Calculated properties

We ran r2SCAN+rVV10 on the reaction C7H5O2* + H* → PhCOOH at a full inhibitor layer of benzoic acid (bound by PhCOOH + OH* → C7H5O2* + H2O; 4.5 per nm²) on amorphous Al2O3 with 7.2 OH per nm² (1.11 nm² cell) (remark: one patch of a glass that a learned potential made; the saddle may be that of another motion; the slab has a lower form) and found that its Bader charge on the reacting Al atom in the transition state is 2.59 e and its Bader charge on the reacting H atom in the transition state is 0.64 e.